First-principles data

| Compound | Symmetry | Case | Theory | ΔE relative to the Pmc21 configuration [meV/atom] |
|---|---|---|---|---|
| MgZnO2 | Cm | - | rigid-ion Morse (force field) | 0.674 |
| InGaAsP | Cm | - | DFT (PBE) | 11.26 |
| SnGeSe₂ | P2₁/m | Pm site ordering, fraction of unlike pairs = 0% | rev-vdW-DF2 | 6.377 |